Calculated properties

B2GP-PLYP-D3(BJ)//ωB97X-D3(BJ) run on gas-phase ion-pair formation e⁻ + Zr(OMe)4(NH3) → Zr(OMe)4⁻ + NH3⁺ + e⁻ (remark: not checked against measurements) finished: 0 K thermochemical threshold energy = 11.21 eV
r2SCAN-D4//ωB97X-D3(BJ) run on ion-pair production in the gas phase (e + NbO(NH2) → NbO⁺ + NH2⁻ + e) (remark: not checked against measurements) finished: 0 K thermochemical threshold energy = 10.49 eV
PBE0-D3(BJ)//ωB97X-D3(BJ) run on CFBr + Cl⁺ + 2e⁻ channel in the electron ionization of gas-phase CFClBr (remark: not checked against measurements) finished: 0 K thermochemical threshold energy = 15.82 eV
B2GP-PLYP-D3(BJ)//ωB97X-D3(BJ) run on gas-phase dissociative electron attachment e⁻ + EtCpH → C7H9 (SMILES C[CH]C1=CC=CC1) + H⁻, parent molecule: 1-ethylcyclopentadiene (remark: not checked against measurements; spin-contaminated) finished: 0 K thermochemical threshold energy = 2.84 eV
PBE0-D3(BJ)//ωB97X-D3(BJ) run on gas-phase DEA reaction Nb(O)H + e⁻ → NbO⁻ + H (remark: not checked against measurements) finished: 0 K thermochemical threshold energy = 1.65 eV
B2GP-PLYP-D3(BJ)//ωB97X-D3(BJ) run on the gas-phase dissociative electron attachment e⁻ + ZrCl3(OiPr) → ZrCl2(OiPr)⁻ + Cl (remark: not checked against measurements) finished: 0 K thermochemical threshold energy = 4.17 eV
r2SCAN-D4//ωB97X-D3(BJ) run on gas-phase dissociative ionization e⁻ + AsH(tBu) → AsH + tBu⁺ + 2 e⁻ (remark: not checked against measurements) finished: 0 K thermochemical threshold energy = 8.80 eV
CCSD(T)//ωB97X-D3(BJ) run on the gas-phase ion-pair formation e⁻ + IrOBr3 → IrOBr2⁺ + Br⁻ + e⁻ (remark: not checked against measurements; some of this molecule's thresholds have a large triples correction) finished: 0 K thermochemical threshold energy = 7.71 eV
CCSD(T)//ωB97X-D3(BJ) run on electron-impact ion-pair formation from gas-phase Cu(CO) giving CO⁺ + Cu⁻ (remark: not checked against measurements) finished: 0 K thermochemical threshold energy = 13.19 eV
r2SCAN-D4//ωB97X-D3(BJ) run on gas-phase dissociative ionization e⁻ + MoCp(CO)2(NO) → MoCp(CO)(NO) + CO⁺ + 2 e⁻ (remark: not checked against measurements) finished: 0 K thermochemical threshold energy = 16.27 eV
CCSD(T)//ωB97X-D3(BJ) run on gas-phase dissociative ionization e⁻ + SH(OEt) → SH⁺ + OEt + 2 e⁻ (remark: not checked against measurements; a structure keeps a stray imaginary mode) finished: 0 K thermochemical threshold energy = 12.89 eV
PBE0-D3(BJ)//ωB97X-D3(BJ) run on capture of a free electron by vapor-phase MnCl(CO)2 with dissociation to MnCl(CO)⁻ + CO (remark: not checked against measurements) finished: 0 K thermochemical threshold energy = -0.49 eV
ωB97M-V//ωB97X-D3(BJ) run on F⁻ + AsCl⁺ ion-pair channel of gas-phase AsFCl under electron impact (remark: not checked against measurements) finished: 0 K thermochemical threshold energy = 9.92 eV
ωB97M-V//ωB97X-D3(BJ) run on gas-phase ion-pair formation e⁻ + RhMe2 → RhMe⁺ + CH3⁻ + e⁻ (remark: not checked against measurements) finished: 0 K thermochemical threshold energy = 9.95 eV
CCSD(T)//ωB97X-D3(BJ) run on the gas-phase dissociative ionization e⁻ + SeEt2 → SeEt + C2H5⁺ + 2 e⁻ (remark: not checked against measurements) finished: 0 K thermochemical threshold energy = 10.71 eV
PBE0-D3(BJ)//ωB97X-D3(BJ) run on Br⁻ + SeBr3⁺ ion-pair channel of gas-phase SeBr4 under electron impact (remark: not checked against measurements) finished: 0 K thermochemical threshold energy = 5.95 eV
r2SCAN-D4//ωB97X-D3(BJ) run on gas-phase ion-pair formation e⁻ + GeMeCl → GeCl⁺ + CH3⁻ + e⁻ (remark: not checked against measurements) finished: 0 K thermochemical threshold energy = 10.13 eV
PBE0-D3(BJ)//ωB97X-D3(BJ) run on gas-phase dissociative ionization e⁻ + HfCl3(dmp) → HfCl2(dmp) + Cl⁺ + 2 e⁻, dmp: 3-dimethylaminopropyl (remark: not checked against measurements) finished: 0 K thermochemical threshold energy = 18.27 eV
PBE0-D3(BJ)//ωB97X-D3(BJ) run on the gas-phase dissociative ionization e⁻ + ZnMe(SiMe3) → Zn(SiMe3)⁺ + CH3 + 2 e⁻ (remark: not checked against measurements) finished: 0 K thermochemical threshold energy = 8.79 eV
B2GP-PLYP-D3(BJ)//ωB97X-D3(BJ) run on gas-phase dissociative electron attachment e⁻ + Ta(NtBu)F3 → Ta(NtBu)F2 + F⁻ (remark: not checked against measurements) finished: 0 K thermochemical threshold energy = 3.15 eV
B2GP-PLYP-D3(BJ)//ωB97X-D3(BJ) run on gas-phase ion-pair dissociation e⁻ + W(O)H2 → WH2⁺ (rearranged) + O⁻ + e⁻ (remark: not checked against measurements) finished: 0 K thermochemical threshold energy = 14.72 eV
PBE0-D3(BJ)//ωB97X-D3(BJ) run on gas-phase dissociative electron attachment e⁻ + Si(vinyl)Cl3 → SiCl3⁻ + C2H3 (remark: not checked against measurements) finished: 0 K thermochemical threshold energy = 1.34 eV
PBE0-D3(BJ)//ωB97X-D3(BJ) run on gas-phase dissociative ionization e⁻ + Mo(NCMe)2 → Mo(NCMe)⁺ (rearranged) + MeCN + 2 e⁻, NCMe: acetonitrile (remark: not checked against measurements) finished: 0 K thermochemical threshold energy = 5.88 eV
B2GP-PLYP-D3(BJ)//ωB97X-D3(BJ) run on the gas-phase ion-pair formation e⁻ + TiCl(NH3) → TiCl⁻ + NH3⁺ + e⁻ (remark: not checked against measurements; a ground state's spin is unsure) finished: 0 K thermochemical threshold energy = 10.01 eV
PBE0-D3(BJ)//ωB97X-D3(BJ) run on gas-phase dissociative electron attachment e⁻ + Ni(C2Me2)(CO)3 → Ni(C2Me2)(CO)2⁻ + CO, C2Me2: 2-butyne (remark: not checked against measurements; the double hybrid and the other functionals disagree) finished: 0 K thermochemical threshold energy = 0.28 eV
CCSD(T)//ωB97X-D3(BJ) run on gas-phase DEA channel CF3NO + e⁻ → CF3 + NO⁻, parent molecule: trifluoronitrosomethane (remark: not checked against measurements) finished: 0 K thermochemical threshold energy = 1.71 eV
r2SCAN-D4//ωB97X-D3(BJ) run on the gas-phase dissociative ionization e⁻ + Si(NEt2)2 → Si(NEt2)⁺ + NEt2 + 2 e⁻ (remark: not checked against measurements) finished: 0 K thermochemical threshold energy = 9.36 eV
CCSD(T)//ωB97X-D3(BJ) run on the gas-phase dissociative ionization e⁻ + ScOF → ScO + F⁺ + 2 e⁻ (remark: not checked against measurements) finished: 0 K thermochemical threshold energy = 23.37 eV
ωB97M-V//ωB97X-D3(BJ) run on the gas-phase dissociative electron attachment e⁻ + ZnFBr → ZnBr⁻ + F (remark: not checked against measurements) finished: 0 K thermochemical threshold energy = 2.89 eV
B2GP-PLYP-D3(BJ)//ωB97X-D3(BJ) run on gas-phase DEA reaction ZrCl4(NH3) + e⁻ → ZrCl3(NH3)⁻ + Cl (remark: not checked against measurements) finished: 0 K thermochemical threshold energy = 3.92 eV
PBE0-D3(BJ)//ωB97X-D3(BJ) run on gas-phase dissociative ionization e⁻ + WF6(NMe3) → WF5(NMe3) + F⁺ + 2 e⁻ (remark: not checked against measurements) finished: 0 K thermochemical threshold energy = 21.15 eV
ωB97M-V//ωB97X-D3(BJ) run on gas-phase dissociative ionization e⁻ + GaCl3(py) → GaCl3 + pyridine⁺ + 2 e⁻, py: pyridine (remark: not checked against measurements) finished: 0 K thermochemical threshold energy = 10.60 eV